Calculated properties

a-As₃₅Se₆₅ (at.%) by DFT (r2SCAN) (remark: a learned potential made the glass) -> static dielectric constant 10.8
a-H₄₀Si₆₀ (2.170 g/cc) by DFT (r2SCAN) (remark: a learned potential made the glass) -> static dielectric constant 11.8